{"formula": "indium gallium zinc oxide (InGaZnO4)", "sg": "P2/m", "case": "vanadium atom occupying a Ga lattice site, Ga and Zn ordered in rows, charge +2, atom: Ga with 5 O at 1.87 to 2.09 Å, 3.3 Å from the defect", "xc": "HSE06 ΔSCF on r2SCAN geometries", "remark": "such values missed their lab check, which had only other elements", "ΔBE(Ga 2p) vs. defect-free bulk [eV]": 0.82}
{"formula": "InF3(01-12)", "case": "reaction In* + 3 F* + 2 CO(g) → In vacancy + InF3(CO)2(g) at a top In atom (originally bonded to 6 F), 1.17 nm² cell", "xc": "HSE06-D3(BJ)//r2SCAN+rVV10", "remark": "not checked against measurements", "overall reaction energy, normalized per atom removed [eV]": 3.96}
{"formula": "bare TiN(100)", "case": "RuO4 adsorbed on a full inhibitor layer of 3-hexyne (bound by hexyne → C6H9* + ½ H2; 2.8 per nm²), 1.78 nm² cell", "xc": "optB88-vdW//r2SCAN+rVV10", "remark": "not checked against measurements; its electronic state is in doubt", "adsorption energy of the intact molecule, negative when bound [eV]": -4.10}
{"formula": "CCHCH2CCCH2CH2CO on the (0001) surface of ruthenium", "xc": "optB88-vdW//rev-vdW-DF2", "remark": "the same calculation in rev-vdW-DF2 missed its lab check", "ΔE_form with CH4, H2O and H2 gases as the energy reference [eV]": 6.58}
{"formula": "bare Mo(110) surface", "case": "reaction MoO2Br2 → MoOBr2* + O* at a full inhibitor layer of acetylacetone (enol) (bound by Hacac → C5H7O2* + ½ H2; 3.3 per nm²), 1.54 nm² of surface per supercell", "xc": "rev-vdW-DF2//r2SCAN+rVV10", "remark": "not checked against measurements; the top may be a constrained point on the way into the layer", "apparent barrier (transition state vs. separated reactants) [eV]": 0.07, "increase in TS energy caused by the inhibitor, relative to the uninhibited surface, each at its best site [eV]": 5.07}
{"formula": "dried a-SiO2 with strained, exposed Si sites and 1.4 free OH/nm²", "case": "reaction RuO4 → RuO3* + O* (opening one of the surface's Si-O bonds), 1.45 nm² slab cell, gas phase at 10 Pa", "xc": "transition-state theory on HSE06-D3(BJ)//r2SCAN+rVV10", "remark": "r2SCAN+rVV10 missed its lab check on sticking probabilities; a higher saddle may lie on the way; an unconfirmed saddle; one patch of a glass that a learned potential made; the slab has a lower form; with estimated vibrations", "lg(k/s⁻¹) for the reaction starting from the adsorbed state, 250 °C": 7.7}
{"formula": "Mn(SiCl3)(CO)5 (solid)", "case": "crystalline molecular solid, P21/c symmetry, primitive-cell Z = 8", "xc": "rev-vdW-DF2", "mean Mn–C bond distance [Å]": 1.841, "mean Mn–Si bond distance [Å]": 2.385, "shortest O···C contact between neighbouring molecules [Å]": 3.16, "shortest Cl···C contact between neighbouring molecules [Å]": 3.49, "smallest intermolecular O–O separation [Å]": 2.94, "shortest Mn···Cl contact between neighbouring molecules [Å]": 4.19}
{"formula": "cristobalite-like GeSe2", "sg": "I-42d", "case": "Cr atom occupying a Ge lattice site (Cr_Ge), Δμi = 0 for all elements, relative to the elemental phases", "xc": "r2SCAN+rVV10 with HSE06 band edges", "remark": "not checked against measurements", "formation energy with the Fermi level at midgap [eV]": 0.08, "most stable charge state with the Fermi level at midgap [e]": 0.00}
{"formula": "Hf(OEt)4 adsorbed on Si(100)-(2×1), with one Cl on each dimer atom", "case": "associative (non-dissociative) adsorption at 0.42 nm⁻²", "xc": "r2SCAN+rVV10", "remark": "at best metastable, as a reacted form is lower in r2SCAN+rVV10", "adsorption-induced deformation energy of the surface [eV]": 0.01, "deformation energy of the adsorbate [eV]": 0.04, "interaction energy between the distorted adsorbate and distorted surface [eV]": -0.72, "ΔEc,nl on adsorption (nonlocal dispersion term) [eV]": -0.51}
{"formula": "freestanding HfO2 membrane with (011) faces and 6 cation layers, derived from the polar oIII polymorph (Pca2_1)", "case": "P along c, 1 F⁻ adsorbed on the P+ surface and 1 F substituting for O on the P− surface per 37 Å²", "xc": "r2SCAN+rVV10", "remark": "not checked against measurements", "normalised mid-film polar displacement δ/δ_bulk along the bulk displacement direction [%]": 106, "magnitude of the in-plane cation–anion polar displacement at the film center [Å]": 0.217, "relative cation–anion displacement at the centre of the film (positive for cations shifted towards the positive surface) [Å]": 0.217}
{"formula": "4H-SiC", "sg": "P6_3mc", "case": "Co atom occupying a Si lattice site (Co_Si), Si_h site, net magnetic moment 3 μB at q = 0 and 4 μB at q = -1, not the lowest-energy form but a metastable one at q = 0", "xc": "HSE06", "remark": "the spin is unsure; from an extrapolated curve; such barriers missed their lab check, and real ones can be far lower", "hole capture barrier Eb (classical, CCD, initial charge state q = -1) [eV]": 0.39}
{"formula": "aqueous Si-Si cleavage reaction between HF and the Si(OH)F2-SiH3 cluster model of silicon", "case": "3 additional explicit water molecules, 1 M etchant, associative mechanism", "xc": "ωB97M-V/SMD//B3LYP-D4", "remark": "this method missed its lab check", "E_elec(PC) rel. to isolated reactants [kJ/mol]": -149.7}
{"formula": "wurtzite CoO(0001) with 5.7 bridging OH per nm² (a model of cobalt's native oxide) versus amorphous SiO2 with 4.1 OH per nm²", "case": "initial uptake of MoCl5 with no inhibitor, precursor at 10 Pa", "xc": "transition-state theory on optB88-vdW//r2SCAN+rVV10 (no better than guessing on published processes)", "remark": "r2SCAN+rVV10 missed its lab check on sticking probabilities; first steps on ideal surfaces, not a film's selectivity; one patch of a glass that a learned potential made; the slab has a lower form; this approach missed its lab check on selectivity; this method nearly closes the oxide's gap; uptake on SiO2 may be too low; uptake on oxidised Co may be too high", "log10(rate on oxidised Co / rate on SiO2) at 250 °C": 0.0, "log10(rate on oxidised Co / rate on SiO2) at 400 °C": 0.4, "log10(rate on oxidised Co / rate on SiO2) at 550 °C": 1.0}
{"formula": "epitaxial Cu strained to the in-plane lattice of Ni(100)", "case": "3 ML film", "xc": "r2SCAN+rVV10", "work function (WF) [eV]": 4.69, "d_min between first-ML atoms and substrate Ni [Å]": 2.50, "q_Bader per atom (first layer) [e]": 0.01, "absolute Hirshfeld spin moment per atom of the top layer [μ_B]": 0.00, "top-layer εd relative to EF [eV]": -2.56}
{"formula": "Cu", "sg": "Fm-3m", "case": "Al_Cu-O_i pair, supercell of 108 sites, pair distance 4.05 Å, 1 shared host neighbour, O with 6 neighbouring Cu", "xc": "r2SCAN", "minimum O-Cu distance [Å]": 1.96}
{"formula": "A15 IrV3", "sg": "Pm-3n", "case": "structure optimized with r2SCAN", "xc": "PBEsol", "vF (Fermi-surface average) [×10⁵ m/s]": 3.72}